First-principles data

amorphous In-Ga-Zn oxide (In:Ga:Zn = 1:3:6), O atom (bonded to 2 Ga and 1 Zn; 3.11 Å from the defect) at interstitial H (charge -1; as a hydroxyl; nearest metals Zn at 2.5 Å, Zn at 2.6 Å, In at 2.7 Å, Ga at 3.0 Å and Zn at 3.0 Å) by r²SCAN (remark: such values missed their lab check; a learned potential made the glass; it may ionize in a larger cell; metals trap two of the electrons, and in HSE06 such forms are almost never as stable as charge +1; includes a lasting rearrangement of the glass) => nuclear quadrupole coupling constant C_Q of ¹⁷O 5.59 MHz, EFG asymmetry parameter η 0.12
a-InGaZnO (In:Ga:Zn = 2:2:1), Zn atom (neighbours O at 1.93, 1.96, 1.99 and 2.08 Å; nearest metal Ga at 2.87 Å; 2.43 Å from the defect) at interstitial H (charge +1; as a hydroxyl; nearest metals Zn at 2.4 Å, In at 2.6 Å, In at 2.7 Å, Zn at 2.8 Å and Ga at 2.9 Å) by LAK ΔSCF on r2SCAN geometries (remark: not checked against measurements; a learned potential made the glass; without the cell's charged background, about 0.2 eV higher per unit of positive charge) => ΔBE(Zn 2p) relative to the Zn mean in the defect-free film 0.24 eV